[r2SCAN meta-GGA] InGaZnO4 (amorphous, low density, 5.53 g/cm³), O atom (bonded to 1 In and 2 Ga at 1.83 to 2.15 Å), melt-quench model no. 2, without defects (remark: such values missed their lab check; a learned potential made the glass): quadrupole coupling C_Q of ¹⁷O = 4.13 MHz, field-gradient asymmetry η = 0.51